Q: What does HSE06 give for the iridium interstitial in monoclinic HfO2 (space group No. 14) (charge +2, spin 1/2, about Ci symmetry, nucleus: Hf with 7 O at 2.04 to 2.25 Å and 1 Ir at 2.58 Å, 2.58 Å from the atom with the most spin, mean of 2 alike)?
A: The net unpaired spin inside the atomic Voronoi polyhedron is -0.004 electrons and the d-projected spin magnetization within the atom's PAW sphere is -0.004 electrons.